orthorhombic Fe₅B₂ [Cmmm], nickel interstitial (Niᵢ) | r2SCAN | net cell magnetic moment change ΔM for one added Ni atom: -0.17 μ_B